Q: What does DD-PBE0 + transition-state theory with r2SCAN prefactors give for Cl occupying the oxygen site in a-In2O3 (mean across sites) (remark: a learned potential made the glass; not checked against measurements; a lower hop is often missed; one hop doesn't show how mobile it is)?
A: The lg of the lowest-barrier Cl migration-hop rate in s⁻¹, charge +1, at 100 °C is -1.3, the lg of the lowest-barrier Cl migration-hop rate in s⁻¹, charge +1, at 250 °C is 2.9 and the lg of the lowest-barrier Cl migration-hop rate in s⁻¹, charge +1, at 400 °C is 5.2.